1. orthorhombic NiNb₅ in Cmmm, orthorhombic, -1% biaxial strain in the (001) plane: GGA-PBEsol density of states N(E) averaged over approximately EF ± 0.2 eV 0.968 states/eV per atom, strain energy Es 2.871 meV per atom, average in-plane normal stress (+ tensile, − compressive) -2.750 GPa
2. B20 AlPt in P2₁3, cubic, +3.6% uniaxial strain along [111]: AM05 density of states N(E) averaged over approximately EF ± 0.2 eV 0.209 states/eV per atom, strain energy Es 11.34 meV per atom, σ (uniaxial, tension positive) 6.933 GPa
3. rhombohedral AlIn₃Sb₂As₂ in R3m, rhombohedral, +2.4% biaxial strain in the (0001) plane: GGA-PBEsol density of states N(E) averaged over approximately EF ± 0.2 eV 0.043 states/eV per atom, strain energy Es 10.33 meV per atom, average in-plane normal stress (+ tensile, − compressive) 2.232 GPa
4. D022 Pt₃V, +0.75% uniaxial strain along [110]: optB88-vdW density of states N(E) averaged over approximately EF ± 0.2 eV 0.946 states/eV per atom, ⟨vF⟩ 3.042 10⁵ m/s, near-EF spin polarization 31.02 %, maximum site-projected spin moment 0.652 μ_B; vs experiment: unstrained Pt3V (phase not stated): ordered moment = 1 μB (for V, 1.7 K, atomically ordered)
5. tetragonal PtCu₂Ti in P4mm, tetragonal: HSE density of states N(E) averaged over approximately EF ± 0.2 eV 0.535 states/eV per atom, ⟨vF⟩ 4.086 10⁵ m/s
6. orthorhombic Pt₃Na₂Te₄ in Fmmm, orthorhombic: mTASK density of states N(E) averaged over approximately EF ± 0.2 eV 0.123 states/eV per atom
7. cubic W₅V₃ in Im3̄m, cubic: r²SCAN density of states N(E) averaged over approximately EF ± 0.2 eV 0.559 states/eV per atom
8. orthorhombic GaV in Cmcm, orthorhombic, +1.5% biaxial strain in the (001) plane: GAM density of states N(E) averaged over approximately EF ± 0.2 eV 0.696 states/eV per atom, ⟨vF⟩ 2.511 10⁵ m/s, strain energy Es 5.401 meV per atom, average in-plane normal stress (+ tensile, − compressive) 3.959 GPa
9. hexagonal IrPdGe in P6₃mc, hexagonal: r²SCAN density of states N(E) averaged over approximately EF ± 0.2 eV 0.398 states/eV per atom, polarization-averaged intraband plasma energy 5.649 eV, intraband plasma frequency ωp (E ∥ ab) 6.226 eV, Drude plasma energy ħω_p along the c axis 4.265 eV, ρ0λ averaged over transport directions 12.20 10⁻¹⁶ Ω m², basal-plane ρλ 10.07 10⁻¹⁶ Ω m²
10. Ta2WMo2C5 in P3m1: HSE density of states N(E) averaged over approximately EF ± 0.2 eV 0.328 states/eV per atom
11. monoclinic AlGa₃N₃Sb in Cm, monoclinic, +2.4% biaxial strain in the (001) plane, other dimensions held: r²SCAN density of states N(E) averaged over approximately EF ± 0.2 eV 0.023 states/eV per atom, strain energy Es 15.08 meV per atom, average in-plane normal stress (+ tensile, − compressive) 6.579 GPa
12. Ta3NbAsBi3 in Cm: HSE density of states N(E) averaged over approximately EF ± 0.2 eV 0.250 states/eV per atom
13. tetragonal MoYGe in P4/nmm, tetragonal, on the lattice of YTaGe: GGA-PBEsol density of states N(E) averaged over approximately EF ± 0.2 eV 0.967 states/eV per atom, near-EF spin polarization -12.07 %, maximum site-projected spin moment 0.058 μ_B
14. trigonal HfNa₂As₂ in P3̄m1, trigonal: PBEsol+SOC density of states N(E) averaged over approximately EF ± 0.2 eV 0.126 states/eV per atom
15. HfTaB4 in P6/mmm, on the lattice of HfZrB4: HSE density of states N(E) averaged over approximately EF ± 0.2 eV 0.201 states/eV per atom
16. tetragonal iron palladium in I4₁/amd, tetragonal, +0.5% biaxial strain in the (001) plane: DFT-LDA density of states N(E) averaged over approximately EF ± 0.2 eV 1.035 states/eV per atom, ⟨vF⟩ 2.883 10⁵ m/s, near-EF spin polarization -71.46 %, maximum site-projected spin moment 2.726 μ_B, strain energy Es 0.485 meV per atom, average in-plane normal stress (+ tensile, − compressive) 1.187 GPa; vs experiment: unstrained FePd (CuAu (L1_0) type, ordered, P4/mmm): ordered moment = 2.9 μB (for Fe, extrapolated to 0 K, neutron diffraction and magnetization)
17. tetragonal PdIrSc₂ in P4/mmm, tetragonal: WC density of states N(E) averaged over approximately EF ± 0.2 eV 0.508 states/eV per atom, ⟨vF⟩ 5.317 10⁵ m/s
18. Rh in I4/mmm: WC density of states N(E) averaged over approximately EF ± 0.2 eV 1.508 states/eV per atom, ⟨vF⟩ 5.213 10⁵ m/s
19. tetragonal Ga₃AuBa in I4mm, tetragonal: HSE density of states N(E) averaged over approximately EF ± 0.2 eV 0.354 states/eV per atom, arithmetic mean of the Voigt and Reuss shear moduli 28.74 GPa, Young's modulus (Voigt–Reuss–Hill average) 74.17 GPa, elastic stiffness coefficient c11 98.87 GPa, elastic stiffness coefficient c12 23.01 GPa, elastic stiffness coefficient c13 51.03 GPa
20. cubic SnPtLi₂ in F4̄3m, cubic: AM05 density of states N(E) averaged over approximately EF ± 0.2 eV 0.329 states/eV per atom, ⟨vF⟩ 9.627 10⁵ m/s, polarization-averaged intraband plasma energy 7.238 eV, ρ0λ averaged over transport directions 9.225 10⁻¹⁶ Ω m²
21. LaTiAu2Ga in I-4m2: DFT-LDA density of states N(E) averaged over approximately EF ± 0.2 eV 0.824 states/eV per atom
22. tetragonal MnSr₂O₂Cl₂ in I4/mmm, tetragonal: GGA-PBEsol density of states N(E) averaged over approximately EF ± 0.2 eV 0.323 states/eV per atom, near-EF spin polarization -71.73 %, arithmetic mean of the Voigt and Reuss shear moduli 33.39 GPa, Young's modulus (Voigt–Reuss–Hill average) 83.25 GPa, elastic stiffness coefficient c11 112.5 GPa, elastic stiffness coefficient c12 38.84 GPa
23. rhombohedral Si₅CGe₄ in R3m, rhombohedral, -3% uniaxial strain along [0001], other dimensions held: WC density of states N(E) averaged over approximately EF ± 0.2 eV 0.077 states/eV per atom
24. Sc2AuAl3 in R-3m: WC+SOC density of states N(E) averaged over approximately EF ± 0.2 eV 0.785 states/eV per atom